Simulation summary

With HSE06 hybrid DFT, we obtain for a neutral Ir interstitial in La2Ir3AgGa4 (P-4m2) (30-atom cell, from the pure elements) (remark: doubtful: it includes the strain energy of another functional's geometry) a formation enthalpy of 0.49 eV.
Calculations on a neutral native selenium interstitial (Se_i) in Cd5 Hg1 S4 Se2 (P3m1, #156) (36-atom cell, from the pure elements) with r2SCAN+D4 yield a formation enthalpy of 1.38 eV.